{"compound": "Cl⁺ fragment ion production via e⁻ + CH₃CCl₃ → CH₃CCl₂ + Cl⁺ + 2e⁻ in the gas phase", "system": "parent molecule: 1,1,1-trichloroethane", "method": "PBE0-D3(BJ)//ωB97X-D3(BJ)", "thermochemical threshold energy at 0 K [eV]": 15.98}